{"compound": "In3Ga2AlP6", "space_group": "P3m1", "system": "+2.4% equibiaxial strain in (0001)", "method": "DFT-PBEsol", "lattice constant a [Å]": 4.100, "lattice constant c [Å]": 19.42, "density [g/cm³]": 4.093, "mean distance to the nearest neighbour [Å]": 2.431, "shortest distance from Ga to its first shell of neighbours [Å]": 2.351, "longest distance from Ga to its first shell of neighbours [Å]": 2.467}
{"compound": "CsRbPbBrI5", "space_group": "Imm2", "method": "PET-OMAD-S (machine-learned potential)", "volume [Å³ per atom]": 42.0}
{"compound": "In4YAs3N8", "space_group": "P3m1", "method": "MACE-MPA-0 (machine-learned potential)", "remark": "without LO-TO splitting", "top optical phonon [cm⁻¹]": 580}
{"compound": "Na4VSiF12", "space_group": "R-3m", "method": "MACE-MPA-0 (machine-learned potential)", "lowest optical phonon at the zone centre (negative if imaginary) [cm⁻¹]": -124.5}
{"compound": "V2O5", "space_group": "Pbam", "system": "at 10 GPa", "method": "PW91", "hole mass (harmonic mean over directions) [m_e]": 1.133}
{"compound": "Co4SnP", "space_group": "P-6m2", "method": "RPBE", "calculated band gap [eV]": 0.00}
{"compound": "monoclinic InSe", "space_group": "C2/m", "system": "+2.25% equibiaxial strain in (010)", "method": "PBE+D3", "remark": "doubtful: it relaxed to a cell whose proportions differ from the given one's by over 8%", "energy relative to the unstrained cell [meV/atom]": 6.398, "mean in-plane stress, positive in tension [GPa]": 1.584}
{"compound": "BaSrHf2O6", "space_group": "P4/mmm", "method": "DFT-PBEsol", "remark": "without LO-TO splitting", "top optical phonon [cm⁻¹]": 817}